DFT results

1. amorphous InGaZnO4 cooled from the melt at 3 K/ps, O atom (bonded to 2 In and 1 Ga; 3.72 Å from the defect) at an O vacancy (charge +2; the missing O was bonded to 1 In, 1 Ga and 2 Zn; nearest metals Zn at 2.1 Å, In at 2.2 Å, Zn at 2.3 Å, Ga at 2.6 Å and Ga at 3.6 Å): r²SCAN (remark: such values missed their lab check; a learned potential made the glass; includes a lasting rearrangement of the glass) C_Q (e²qQ/h) of ¹⁷O 5.17 MHz, asymmetry parameter η of the electric field gradient tensor 0.66